First-principles data

* an isolated pair of neutral He and Ca atoms, lowest electronic state found, spin-unrestricted: scalar-relativistic r2SCAN ⟨S^2⟩ at 0.25 Å separation 2.00, ⟨S^2⟩ at 0.3 Å separation 2.00, ⟨S^2⟩ at 0.35 Å separation 2.00, ⟨S^2⟩ at 0.4 Å separation 2.00, ⟨S^2⟩ at 0.45 Å separation 2.01, ⟨S^2⟩ at 0.5 Å separation 2.01